CaCdGeP2 [P63mc], +1% uniaxial strain along [11-20]; PBEsol; average strain perpendicular to the loading direction: -0.390 %
K₂Sr₈Si₃S₅ [#42]; RPBE; calculated band gap Eg: 0.00 eV
2H-silver gallate; PBE; length of lattice vector a: 3.039 angstrom; unit-cell edge length c: 12.52 angstrom; mass density: 6.951 g/cm3; mean nearest-neighbour distance: 2.049 angstrom
AlB₂P₂Sb [#156]; PBEsol; enthalpy of formation: 0.01 eV atom⁻¹
TiSi₂O₆ [#5], under uniaxial strain of +2% in the [010] direction, other dimensions fixed; LAK; calculated band gap Eg: 4.79 eV
LaBiAl₂O₆ [#125]; LDA; average electron effective mass: 0.56 m0
Ba2LaTaO6 [R-3], -2.25% uniaxial strain along [0001], other dimensions held; HSE06@PBE; calculated band gap Eg: 5.29 eV
BaCaAl₇Ga [#3]; optB88-vdW; density of electronic states g(E) within roughly 0.2 eV on either side of the Fermi level: 0.245 states/eV per atom